| formula | space group | theory | remark | net moment [μB per atom] | observed |
|---|---|---|---|---|---|
| spinel Ni3S4 | - | DFT-r2SCAN | - | 0.04 | - |
| CrAs | Pnma | BEEF-vdW | in its own antiferromagnetic order | 0.00 | CrAs (zincblende, F-43m): saturation moment per atom = 1.5 μB (film, 300 K, epitaxial on GaAs(001), field in plane, SQUID magnetometry) |